Simulation summary

quartz (silicon dioxide) (#154), C_Si–Ga_Si pair, defect charge 0, C1 point symmetry by r2SCAN meta-GGA → defect bond length d_C-O (shortest) 1.237 angstrom, total magnetic moment (spin contribution) 1 μ_B